r2SCAN+rVV10 run on one Mo adatom on freestanding monolayer h-BN with a single V_B, in-plane lattice expanded by 6% biaxially (remark: not checked against measurements; leaving the opening costs more) finished: out-of-plane migration barrier through the layer from the landing site = 0.54 eV
HSE06+rVV10 on r2SCAN+rVV10 geometries run on single Sn atom on free-standing ML 1H-MoSe2 with one empty Se column (remark: not checked against measurements) finished: out-of-plane migration barrier through the layer from the landing site = 2.10 eV
HSE06+rVV10 on r2SCAN+rVV10 geometries run on one Cs atom on free-standing monolayer h-BN with a 21.8° tilt boundary of pentagons and heptagons, with B-B bonds (remark: not checked against measurements) finished: through-sheet diffusion barrier from above, starting at the landing site = 9.96 eV, penetration barrier from below, relative to the landing site = 10.12 eV
HSE06+rVV10 on r2SCAN+rVV10 geometries run on single Ru atom on free-standing ML 1T-HfS2 with a top-bottom S vacancy pair at the shortest possible separation (remark: not checked against measurements; leaving the opening costs more) finished: out-of-plane migration barrier through the layer from the landing site = 1.74 eV